Calculated properties

Hg₂AuCu (space group P4/mmm)
functional: WC
remark: doubtful: it includes the strain energy of another functional's geometry
enthalpy of mixing ΔH_mix from the Pm3̄m end members Au₃Cu and Hg₃Cu: -9.202 meV/atom